{"formula": "SrAgAu10", "sg": "Pmmm", "xc": "r2SCAN", "permittivity at 633 nm (ε1)": -3.6, "permittivity at 633 nm (ε2)": 13}